Calculated properties

MnP-type NiSi(010) roughened by a half-monolayer strip of its own atoms between two straight steps, terraces ~11.1 Å wide, 114 Å² lateral cell by PBEsol + Boltzmann transport (remark: the same calculation in r2SCAN missed its lab check on pure metals; the bare face reconstructs in this cell) => degree of diffuse electron scattering, 1 - p (0 when purely specular) 0.695, one surface's contribution to (ρ − ρ0)d in a thick film, averaged over all current directions 15.12 μΩ cm nm, thick-film resistivity increase times thickness per surface for current along [100], parallel to the steps 8.40 μΩ cm nm, surface-induced resistivity increment times thickness, Δρs·d, per surface (thick film, transport along [001], perpendicular to the steps) 21.97 μΩ cm nm
the gas-phase dissociative ionization e⁻ + WF5(NH2) → WF4(NH2) + F⁺ + 2 e⁻ by B2GP-PLYP-D3(BJ)//ωB97X-D3(BJ) (remark: not checked against measurements) => 0 K thermochemical threshold energy 21.79 eV
gas-phase electron-impact dissociative ionization WO2I + e⁻ → O⁺ + WOI + 2e⁻ by r2SCAN-D4//ωB97X-D3(BJ) (remark: not checked against measurements) => 0 K thermochemical threshold energy 21.01 eV
gaseous tetrakis(ethylmethylamido)zirconium (Zr(NEtMe)4), C atom (bonded to 3 H and N; one of 4 alike), free molecule by RPBE ΔSCF on r2SCAN+rVV10 geometries (remark: its lab check passed, but lacked some of these elements) => C 1s CEBE (vs. vacuum, calibrated to one measured line) 290.63 eV, C 1s XPS peak shift in binding energy, referenced to C with 4 bonded H neighbours in CH4 vapour -0.21 eV
α-cristobalite SiO2 (101) with silanol number αOH = 4.9 nm⁻² (single silanols), In atom (in C6H19HfInN3O2; bonded to 2 O and N, and to 2 O of the surface) of the adsorbed product of the step In-O-H* + Hf(NMe2)4 → In-O-Hf(NMe2)3* + HNMe2 (earlier: InMe3 binds at O-H and loses Me as CH4, then H2O replaces the grafted group's Me with OH, releasing CH4 (twice)), areal coverage of 0.61 per square nanometer by HSE06 ΔSCF on r2SCAN+rVV10 geometries (remark: not checked against measurements; the product may have lower forms) => In 3d5/2 BE shift (ref. In with 3 C neighbors in InMe3 gas) 0.49 eV
hcp Co, P_Co center by RPBE (remark: this method missed its lab check) => relaxation volume -1.1 Å^3, formation energy sensitivity to equibiaxial tensile strain in the (001) plane, ∂E_form/∂ε 12 meV/%, formation energy change per unit tensile strain under [100] uniaxial stress 3 meV/%
product complex of the vapor-phase ligand redistribution SiH2Cl2 + AlH3 → SiH3Cl + AlH2Cl, spin-zero state by PW6B95-D3(BJ)//ωB97X-D3(BJ) (remark: not checked against measurements) => relative enthalpy ΔH at 298 K (isolated reactants taken as zero) -108.4 kJ mol⁻¹
Si [Fd-3m], ordered alloy with Se on 1 of 16 Si sites, neutral Si15Se cell of symmetry F-43m, in shear on (111) along [11-2], other stresses relaxed by r²SCAN => volumetric strain at a shear strain of 37.6% -5.6 %, volumetric strain at a shear strain of 38.5% -6.0 %, volumetric strain at a shear strain of 39.4% -6.3 %
Al2Cu [I4/mcm], pair of nitrogen and oxygen interstitials, theta-phase crystal structure, 96 atomic sites per supercell by r²SCAN (remark: not checked against measurements; only an order of magnitude, with no vibrational entropy) => base-10 logarithm of the mass-action constant for pair formation at 100 °C (dilute solution, concentrations per host atom) 2.8, base-10 logarithm of the mass-action constant for pair formation at 400 °C (dilute solution, concentrations per host atom) 1.9
amorphous InGaZnO4 (cooled at 3 K/ps), Ga atom (with a share of the trapped electrons; neighbours O at 1.90, 1.94 and 1.97 Å; nearest metal In at 2.71 Å; 1.58 Å from the defect) at an O vacancy holding one H (charge -1; as H on metal; the missing O was bonded to 1 In and 2 Ga; nearest metals Ga at 1.6 Å, In at 1.6 Å, Ga at 2.2 Å, In at 3.1 Å and Ga at 3.6 Å) by r²SCAN (remark: a learned potential made the glass; metals trap two of the electrons, and in HSE06 such forms are almost never as stable as charge +1) => excess s-electron population in the atomic sphere over that of the same atom in the absence of the defect 0.12
interstitial C at the Σ5 symmetric tilt grain boundary (310)[001] in NiSi2 with the fluorite (CaF2) structure, 1 solute atom per 0.92 nm² by r²SCAN (remark: not checked against measurements) => interstitial segregation energy from bulk NiSi2 at the lowest-energy segregation site (negative if exothermic) -2.35 eV
Al [Fm-3m], freestanding 2.96 nm thick membrane with (110) surface orientation, made, thickness of 21 atomic planes by RPBE on rescaled r2SCAN geometries (remark: this method missed its lab check on elements' work functions) => WF 3.99 eV
reaction SiCl3(NiPr2)(g) + e⁻ → SiCl2(NiPr2)⁺(g) + Cl⁻(g) + e⁻ by PBE0-D3(BJ)//ωB97X-D3(BJ) (remark: not checked against measurements) => 0 K thermochemical threshold energy 7.57 eV
argutite (GeO2), V_Ge center, charge state -1, total spin 1/2, point group approx. Cs by PBEsol on HSE06 geometries (remark: the state is in doubt) => net unpaired spin on all germanium atoms combined 0.00 electrons, net unpaired spin on all oxygen atoms combined 1.00 electrons
hydroxylated monoclinic HfO2(001), with 7.6 bridging OH per nm², reaction O-H* + WF6 → O-WF5* + HF (first ligand exchange), calculated in a cell of 1.06 square nanometers by r2SCAN+rVV10 (remark: this method missed its lab check on barriers; a barrierless path may exist; includes a rearrangement after desorption; other bonds change too; the saddle may be that of another motion) => maximum rise in energy from any state to a later one on the full reaction and desorption profile 0.99 eV
MnP-structured PtSi(010) with 1 O adatom/cell, cell cross-section parallel to the surface: 134 Å² by r²SCAN => mean interatomic distance of bonded Si–O pairs linking added atoms and substrate 1.71 Å